LC-ωPBE-D3(BJ)/SMD//B3LYP-D4 run on the aqueous cleavage of the Ga-P bond of Ga(OH)2(H2O)-PH2 (a cluster model of GaP) by OH⁻, 3 further explicit waters, etchant at 1 mol/L, hydrolysis (remark: this method missed its lab check; includes the metal's uptake of water; the metal may hold too few waters) finished: Gibbs energy change ΔG for forming the prereaction complex from the separated reactants at 25 °C = -47.0 kJ mol⁻¹, ΔG(TS1) vs. separated reactants (Ga-O forms, Ga-P breaks, 25 °C) = 46.6 kJ mol⁻¹, Gibbs energy of the intermediate relative to the separated reactants (with the bond broken and no new group other than water on the metal, 25 °C) = 26.4 kJ/mol, ΔG of the product complex vs. separated reactants (25 °C) = -56.9 kJ mol⁻¹
LC-ωPBE-D3(BJ)/SMD//B3LYP-D4 run on aqueous Si-O scission with HF2⁻ as the etching species (Si(OH)3-OSi(OH)3 cluster for SiO2), microsolvated by 2 extra waters, 1 mol/L etchant, associative route (remark: this method missed its lab check) finished: Gibbs energy change ΔG for forming the prereaction complex from the separated reactants at 25 °C = -4.8 kJ mol⁻¹, ΔG_TS1 relative to the sum of the isolated reactants (Si–F bond making, T = 25 °C) = 40.1 kJ mol⁻¹, ΔG(separated reactants → intermediate adduct) at 25 °C = 22.6 kJ mol⁻¹, relative Gibbs energy of TS2 (Si-O cleavage and H transfer, 25 °C, separated reactants = 0) = 34.3 kJ mol⁻¹, ΔG of the product complex vs. separated reactants (25 °C) = 5.4 kJ mol⁻¹